Simulation summary

amorphous In-Ga oxide (In:Ga = 1:1), nearest metal to an H on metal at an O vacancy holding two H (charge 0) | HSE06 on r²SCAN geometries (remark: such values missed their lab check; a learned potential made the glass; some sites include a lasting rearrangement of the glass) | magnitude of the ⁷¹Ga quadrupole coupling constant C_Q, averaged over 6 sites where the metal is Ga: 20.6 MHz | minimum absolute ⁷¹Ga quadrupolar coupling constant C_Q among 6 sites where that atom is Ga: 12.7 MHz | upper end of the range of unsigned ⁷¹Ga quadrupole couplings C_Q at 6 such gallium sites: 31.9 MHz | standard deviation (1σ) of the magnitude of the ⁷¹Ga quadrupolar coupling constant C_Q over 6 sites where that atom is Ga: 6.6 MHz
a-Ga-Zn-O (cation ratio Ga:Zn = 2:1), metal with a share of the trapped electrons at an O vacancy (charge 0) | LAK on r²SCAN geometries (remark: such values missed their lab check; a learned potential made the glass; some sites include a lasting rearrangement of the glass) | magnitude of the ⁷¹Ga quadrupole coupling constant C_Q, averaged over 11 sites where the metal is Ga: 20.8 MHz | minimum absolute ⁷¹Ga quadrupolar coupling constant C_Q among 11 sites where that atom is Ga: 11.5 MHz | upper end of the range of unsigned ⁷¹Ga quadrupole couplings C_Q at 11 such gallium sites: 30.9 MHz | standard deviation (1σ) of the magnitude of the ⁷¹Ga quadrupolar coupling constant C_Q over 11 sites where that atom is Ga: 5.6 MHz | size of the quadrupole coupling C_Q of ⁷¹Ga (mean over the 8 sites where it's bonded to 3 O): 22.7 MHz | size of the quadrupole coupling C_Q of ⁷¹Ga (mean over the 3 sites where it's bonded to 4 O): 15.6 MHz
amorphous mixed oxide of indium, gallium and zinc in the atomic proportions 4:2:3, nearest metal to an H on metal at an O vacancy holding one H (charge -1; with two electrons trapped on metals) | DFT (r2SCAN) (remark: such values missed their lab check; a learned potential made the glass; some sites may ionize in a larger cell; some sites include a lasting rearrangement of the glass; most sites are probably less stable than at charge +1) | magnitude of the ⁷¹Ga quadrupole coupling constant C_Q, averaged over 5 sites where the metal is Ga: 21.3 MHz | minimum absolute ⁷¹Ga quadrupolar coupling constant C_Q among 5 sites where that atom is Ga: 15.9 MHz | upper end of the range of unsigned ⁷¹Ga quadrupole couplings C_Q at 5 such gallium sites: 25.9 MHz | standard deviation (1σ) of the magnitude of the ⁷¹Ga quadrupolar coupling constant C_Q over 5 sites where that atom is Ga: 4.4 MHz
amorphous In-Ga oxide (In:Ga = 1:5), nearest metal to an H on metal at interstitial H (charge -1) | LAK on r²SCAN geometries (remark: such values missed their lab check; a learned potential made the glass; some sites include a lasting rearrangement of the glass; most sites probably have a lower form) | magnitude of the ⁷¹Ga quadrupole coupling constant C_Q, averaged over 8 sites where the metal is Ga: 24.0 MHz | minimum absolute ⁷¹Ga quadrupolar coupling constant C_Q among 8 sites where that atom is Ga: 6.3 MHz | upper end of the range of unsigned ⁷¹Ga quadrupole couplings C_Q at 8 such gallium sites: 34.4 MHz | standard deviation (1σ) of the magnitude of the ⁷¹Ga quadrupolar coupling constant C_Q over 8 sites where that atom is Ga: 10.2 MHz